Simulation summary

Task: estimate the TASK on r2SCAN geometries result for β-phase Ga2O3 (C2/m) doped on Ga sites to V/(V + Ga) = 1.67 at.% (6.3×10²⁰ V atoms/cm³) (charge-neutral periodic doping, site bonded to 6 oxygen atoms, cell fixed to the undoped r2SCAN lattice, no spin-orbit interaction) (remark: not checked against measurements).
Answer: calculated centroid of the second-lowest majority-spin impurity band in the band gap, measured from the valence band maximum 2.64 eV, calculated bottom of the second-lowest majority-spin impurity band in the gap above the valence band edge 2.64 eV, calculated E_max of the second-lowest majority-spin gap-state band above the VB edge 2.65 eV, filling of the second-lowest spin-majority impurity band within the gap 100 %, V weight of the second-lowest majority-spin in-gap impurity band 86 % and weight of the second-lowest majority-spin in-gap impurity band on the atoms neighboring V 9 %

Q: What does r2SCAN+rVV10 give for rocksalt SrO with 1 Sr replaced by Ba in a supercell of 16 formula units (stress-free, space group Im-3m) (remark: not checked against measurements)?
A: The average bond length dav of Sr is 2.578 Å, the smallest nearest-neighbor distance around Sr is 2.507 Å, the Sr-site ECoN is 6, the maximum Sr displacement from the ideal position is 0.02 Å, the average bond length dav of Ba is 2.661 Å and the smallest nearest-neighbor distance around Ba is 2.661 Å.